DFT results

formula, system, theory, r(Ag-C) (center to ligand) [Å]
gaseous Ag(C2H4)⁺, "singlet, cation of: (ethylene)silver", ωB97X-D3(BJ), 2.362
gaseous Ag(C2H4), name: (ethylene)silver, ωB97X-D3(BJ), 2.838